Calculated properties

ordered In$_{0.5}$GaAl$_{0.5}$PN (Pmm2, orthorhombic)
functional: HSE06
computed band gap: 0.00 eV